* tetragonal Li₂PbNAs in No. 123: WC electronic density of states near the Fermi level (within about 0.2 eV) 0.577 states/eV per atom
* monoclinic IrCu₂Al₆ in No. 10, pressurized to 8 GPa: DFT-PBEsol cell volume per atom 15.3 Å³/atom